Calculations on tetragonal CaCuO₂ (No. 123) with DFT (PBEsol) yield a DOS within ~0.4 eV of E_F of 0.192 states/eV per atom, a G_H of 70.87 GPa, a modulus of elasticity (Hill average) of 180.8 GPa, an elastic tensor component C11 of 329.3 GPa, an elastic tensor component C12 of 159.9 GPa and an elastic tensor component C13 of 33.81 GPa.
Calculations on the (110) tetragonal TiCoAgAl surface (No. 99) (16.1 Å thick) with PET-OMat-S (machine-learned potential) yield a surface formation energy of 1.40 J/m².
With DFT (PBEsol), we obtain for tetragonal Mn₃Fe₄ (No. 139) a DOS within ~0.2 eV of E_F of 1.271 states/eV per atom, a spin polarisation of the electronic states near the Fermi level of 48.73 %, a G_H of 103.3 GPa, a modulus of elasticity (Hill average) of 271.4 GPa, an elastic tensor component C11 of 329.1 GPa and an elastic tensor component C12 of 198.6 GPa.
With HSE06+D3(BJ), we obtain for a neutral Ta-on-Hf antisite (next to 3 S and 3 Se) in Hf2TaS2Se4 (P3m1) (36-atom cell) a DOS within ~0.4 eV of E_F of 0.291 states/eV per atom.
Calculations on the (112̄0) trigonal Cd₃S₂Te surface (No. 156) (8.5 Å thick) with r2SCAN+rVV10 yield a surface formation energy of 0.41 J/m².
With r2SCAN meta-GGA, we obtain for a (110) film of TiV2 (about 9 Å thick) a DOS within ~0.2 eV of E_F of 1.461 states/eV per atom.
With r2SCAN meta-GGA, we obtain for a neutral S vacancy (3-fold site) in CaHf4S8 (R-3m) (26-atom cell, from the pure elements) a formation energy E_f of 4.50 eV.
Calculations on a V_{F} (q = 0) center (site 1 of 3) in triclinic CuSiF₆ (No. 2) (cell size N_atoms = 32) with r2SCAN+D4 (remark: doubtful: the moment doesn't fit the electron count, so bands are partly filled on this k-mesh) yield a total magnetization of the cell of 1.754 Bohr magnetons and a highest spin magnetic moment among all atomic sites of 0.717 Bohr magnetons.
With r2SCAN meta-GGA, we obtain for orthorhombic Zr₂Pd₃PtSi₄ (No. 21) an enthalpy of formation of -0.84 eV per atom.
With PET-MAD-S 1.6 (machine-learned potential), we obtain for tetragonal BaRhPdSb₂ (No. 129) a mean atomic volume of 23.7 Å^3/atom.
Calculations on hexagonal LuTeH (No. 187) with HISS yield a computed band-gap energy of 2.43 eV.
With r2SCAN meta-GGA, we obtain for the (110) orthorhombic Sr₂MgBi₂ surface (No. 36) (9.4 Å thick) an E_vac − E_VBM of 3.16 eV.
With r2SCAN meta-GGA, we obtain for the (112̄0) rhombohedral Pd₂NiAu surface (No. 166) (8.3 Å thick) a computed band-gap energy of 0.00 eV.
Calculations on Al2PAs (P4/mmm) with DFT (PBEsol) yield a cell parameter a of 3.639 Å, a lattice constant c of 5.147 Å, a theoretical density of 3.896 g/cm^3, an average distance from each atom to its closest neighbor of 2.573 Å and an average distance from Al to its 6 nearest neighbors of 2.573 Å.
Calculations on tetragonal Li₂AgPSe₄ (No. 121) with HSE06 hybrid DFT yield a computed band-gap energy of 2.38 eV.
With MACE-MPA-0+D3(BJ) (machine-learned potential), we obtain for orthorhombic LuScS₂Br₂ (No. 25) a K_0 of 25 GPa.